Computed values

Compound, Symmetry, System, Theory, Result
NdMgNi4, F-43m, (111) surface, DFT (r2SCAN), surface energy 1.7 J/m²
Cd(OH)F, P63mc, -, r2SCAN+rVV10, "electrons' distance to the next band at their edge 2.60 eV; holes' least distance to the next band, among the states near their edge 0.00 eV; hole mass in the lightest direction 1.99 mₑ; hole mass in the heaviest direction 7.90 mₑ; distance from the holes' edge to the other spin's 0.00 eV; holes' distance to the next band at their edge 0.00 eV"
ordered K0.5Na0.5C, Pnma, -, DD-r2SCANH, excess of the least direct gap over the band gap by DD-r2SCANH 0.06 eV
Zr6ON6, P3m1, -, DFT (r2SCAN), magnetic moment 0.0 μB per atom